Computed values

Within r²SCAN-D4/SMD//B3LYP-D4, the aqueous cleavage of the Hf-N bond of Hf(NH$_2$)$_3$-NHHf(NH$_2$)$_3$ (a cluster model of a nitrogen-rich nitride of Hf) by H$_3$PO$_4$ (3 additional explicit water molecules, 1 M etchant, pathway in which the metal first binds the incoming group) (remark: this method missed its lab check; the metal has fewer neighbors than in many solids, so may react far more easily than its film; the metal may hold too few waters; ωB97M-V's barriers on metals are below measured ones; forms with a further bridge, which can be much lower, were left out) is found to have an effective activation Gibbs energy at 25 °C (maximum rise above the lowest preceding minimum, reactants and off-path minima included) of 71.1 kJ mol⁻¹ and a log10 of the Eyring rate constant per bond (s⁻¹) at 25 °C and 1 M etchant of 0.3.

the gas-phase dissociative ionization e⁻ + InMe(NHtBu) → InMe + NHtBu⁺ (rearranged) + 2 e⁻ was studied in CCSD(T)//ωB97X-D3(BJ) (remark: not checked against measurements), where its thermochemical threshold at 0 K equals 6.44 eV.

Within HSE06 on r²SCAN geometries, an O atom (bonded to 2 In, 1 Ga and 1 Zn; 3.97 Å from the defect) at interstitial H (charge +1; as a hydroxyl; nearest metals Ga at 2.3 Å, In at 2.5 Å, Zn at 2.5 Å, In at 2.8 Å and In at 3.4 Å) in a-InGaZnO$_4$ (remark: such values missed their lab check; a learned potential made the glass; includes a lasting rearrangement of the glass) is found to have a ¹⁷O quadrupolar coupling constant C_Q of 2.28 MHz.

Within r²SCAN ΔSCF on HSE06 geometries, an added Sn atom (bonded to 6 O at 2.01 to 2.14 Å; 3.0 Å into the amorphous InGaZnO4 from the interface) at Sn on Ga's site with added F (charge 0; 2.8 Å into the amorphous InGaZnO4 from the interface) in a stack of amorphous Al2O3 on amorphous InGaZnO4 (remark: atoms' shifts narrowly missed their lab check; one small model of the interface; includes a wider rearrangement of the stack) is found to have a Sn 3d5/2 BE vs. amorphous InGaZnO$_4$ VBM (calibrated to one measured line) of 484.69 eV.

CHCHCC_ads on iridium (100) was studied in r²SCAN+rVV10//rev-vdW-DF2 (remark: the same calculation in rev-vdW-DF2 missed its lab check), where its ΔE$_{form}$ (ref. CH$_4$(g) and H$_2$(g)) equals 3.93 eV.

Within optB88-vdW//rev-vdW-DF2, the reaction N2H4* → 2 NH2* on Ru(10-15) precovered with 2.2 tmm per nm² (1.35 nm² cell, tmm: trimethylenemethane) (remark: the same calculation in rev-vdW-DF2 missed its lab check on clean surfaces' barriers; the layer has a lower arrangement that the search missed; counts from the reactant's rearranged layer; the search may have missed a lower arrangement of the layer; any barrier to entering the layer is left out) is found to have an E$_a$,app (from the gas-phase reactant) of -1.37 eV.

Within PBEsol on HSE06 geometries, Tc on Ge's site in rutile GeO2 (P42/mnm) (charge -1, spin 1, about D2h symmetry, nucleus: Tc with 6 O at 2.00 to 2.01 Å, part of the defect and with the most spin) is found to have a ∫(ρ↑ − ρ↓) dV over the atom's Voronoi cell of 1.569 electrons.

Within HSE06, N on O's site next to Nb on Hf's site in monoclinic HfO2 (P21/c) (in its lowest form at each charge) (remark: the supercell may bias an open shell's anisotropy; its two charges lie on unlike sites or axes; not checked against measurements) is found to have a (0/-1) charge transition level above the VBM at -1.5% hydrostatic volume change of 4.383 eV, a (0/-1) charge transition level above the VBM at +1.5% hydrostatic volume change of 4.270 eV, a defect level E(0/-1) − E$_v$, (001) biaxial strain of -2% of 4.559 eV, a defect level E(0/-1) − E$_v$, (001) biaxial strain of +2% of 4.134 eV, a (0/-1) charge transition level above the VBM at -1% strain under uniaxial stress along [100] of 4.384 eV and a (0/-1) charge transition level above the VBM at +1% strain under uniaxial stress along [100] of 4.251 eV.

The band of the antisymmetric C-H stretch of CH3 bonded to C (the lower in wavenumber of 2 such; one mode per cell) at the reacting site after the step O-MoCl4* + BEt3 → O-MoEtCl3* + BEt2Cl (earlier: MoCl5 binds at O-H and loses Cl as HCl) on α-cristobalite SiO2(101) with 4.9 single silanols per nm² (1.6 nm² cell) was studied in rev-vdW-DF2 (remark: such values missed their lab check in r2SCAN+rVV10; the product may have lower forms), where its harmonic frequency equals 2966 cm⁻¹.

Si-substituted BAs (F-43m, B-site dopant fraction 3.12%, dopant concentration 1.1×10²¹ cm⁻³) (periodically repeated neutral dopants, lattice constants fixed at the undoped r2SCAN values, no SOC) was studied in r2SCAN (remark: not checked against measurements), where its Fermi energy measured from the bottom of the conduction band in the dopant-free host with as many added electrons and a uniform neutralizing background equals 0.301 eV.

Within harmonic transition-state theory on r²SCAN+rVV10//rev-vdW-DF2, the reaction MoCp(CO)2(NO)* → Mo(cyclo[CCHCHCHCH])(CO)2(NO)* + H* on Mo(321) precovered with 10.8 NH per nm² (simulation cell of 1.67 nm² in the surface plane) (remark: the same calculation in rev-vdW-DF2 missed its lab check on clean surfaces' barriers; the surface itself rearranges; an adsorbed state may be short-lived; it may split as it lands; the barrier may be far too high, as the path may not begin at the reactant's lowest pose; may be too fast, as any rise to the separated fragments isn't counted) is found to have a log10(k$_f$/s⁻¹) at 200 °C of 1.6, a log10(k$_f$/s⁻¹) at 300 °C of 3.6 and a log10(k$_f$/s⁻¹) at 400 °C of 5.0.

Within DD-PBE0 on HSE06 geometries, a pair made of a Si-on-B substitution and a Mg-on-B substitution in h-boron nitride (at the measured lattice, charge +1, spin 1/2, about C1 symmetry, nucleus: Si with 4 N at 1.63 to 1.99 Å, part of the defect, 4.05 Å from the atom with the most spin) is found to have a ∫(ρ↑ − ρ↓) dV over the atom's Voronoi cell of 0.009 electrons.